Computed values

CrCoIrAl in No. 216 by r2SCAN -> magnetic moment per atom 0.75 μB per atom
Y2MgFeC in No. 123 by r2SCAN -> magnetic moment per atom 0.00 μB per atom
LiBa4Y2Cu5O14 in No. 42 by r2SCAN -> magnetic moment per atom 0.00 μB per atom
Rb3Na3CrBr8 in No. 12 by r2SCAN+U+rVV10 -> magnetic moment per atom 0.27 μB per atom
Th2Ni17 in No. 194 by r2SCAN -> magnetic moment per atom 0.39 μB per atom
TaCrPd6 in P4/mmm by r2SCAN -> magnetic moment per atom 0.00 μB per atom
MgCoF5 in No. 15 by r2SCAN+U -> magnetic moment per atom 0.00 μB per atom
Li2NpMoO6 in R3 by r2SCAN -> magnetic moment per atom 0.00 μB per atom
Eu3NbO7 in P-1 by r2SCAN -> magnetic moment per atom 1.64 μB per atom
LiCuPu2O2Se2 in No. 115 by r2SCAN -> magnetic moment per atom 1.25 μB per atom
Ti3Cu2Zn in No. 123 by r2SCAN -> magnetic moment per atom 0.00 μB per atom
CsMo3I3Cl4 in P-31c by r2SCAN+U+rVV10 -> magnetic moment per atom 0.00 μB per atom
Cs4La3PaSe8 in No. 166 by r2SCAN+rVV10 -> magnetic moment per atom 0.00 μB per atom
C12H14CoN4O5Se2 in No. 2 by r2SCAN+rVV10 -> magnetic moment per atom 0.00 μB per atom
Sc5O in No. 15 by r2SCAN -> magnetic moment per atom 0.13 μB per atom
Mn2Al13 in No. 2 by r2SCAN -> magnetic moment per atom 0.00 μB per atom
Ce3Y2ThS6 in No. 12 by r2SCAN -> magnetic moment per atom 0.00 μB per atom
Mn3GaVSe8 in No. 160 by r2SCAN -> magnetic moment per atom 0.00 μB per atom
Eu2H3Br in No. 164 by r2SCAN -> magnetic moment per atom 2.33 μB per atom
BaMg4Ag2Au in No. 166 by r2SCAN -> magnetic moment per atom 0.05 μB per atom
LiCr5S8 in Cm by r2SCAN -> magnetic moment per atom 0.00 μB per atom
Sc5CoIr4 in No. 123 by r2SCAN -> magnetic moment per atom 0.04 μB per atom
NaFeSe2 in C2/c by r2SCAN -> magnetic moment per atom 0.00 μB per atom
V2Co3Ga2 in No. 166 by r2SCAN -> magnetic moment per atom 0.24 μB per atom